formula, space group, case, theory, remark, result
Cd3Pr, R-3m, -1% biaxial strain in the (0001) plane, DFT-PBE, doubtful, electronic density of states near the Fermi level (within about 0.4 eV) 1.351 states/eV per atom
Zn₃O₄, "Fd3̄m, No. 227", -1.2% isotropic strain within the (111) plane, DFT-PBEsol, -, electronic density of states near the Fermi level (within about 0.4 eV) 0.806 states/eV per atom; energy relative to the unstrained structure 2.622 meV atom⁻¹; average in-plane stress (σxx + σyy)/2 (tensile > 0) -3.123 GPa
AgAuNi₂, "C2/m, No. 12", (010)-layered antiferromagnetic order, DFT-PBE, -, electronic density of states near the Fermi level (within about 0.4 eV) 1.175 states/eV per atom; maximum local spin moment 0.000 Bohr magnetons; total energy relative to the FM-initialised calculation 8.61 meV per Ni atom
Hf4Co7Ge6, Im-3m, "+1.5% biaxial strain in the (110) plane, other dimensions held", rev-vdW-DF2, -, electronic density of states near the Fermi level (within about 0.4 eV) 0.510 states/eV per atom